Calculated properties

| Crystal | Space group | System | Functional | Result |
|---|---|---|---|---|
| linnaeite (Co3S4) | - | - | WC | calculated band gap 0.00 eV |
| ordered Zr0.5Ti0.5O2 | C2/m, no. 12 | +1.6% [010] uniaxial strain | DFT (PBEsol) | volume 13.4 Å³/atom |
| hexagonal ZnTe | P6_3mc, no. 186 | - | PET-OMAD-S (machine-learned potential) | elastic constant C44 19.92 GPa |
| B2AsSb | P3m1, no. 156 | biaxial ε_∥ = -0.8%, (0001) plane | PET-OMAD-S (machine-learned potential) | lowest optical phonon at the zone centre (negative if imaginary) 86.72 cm⁻¹ |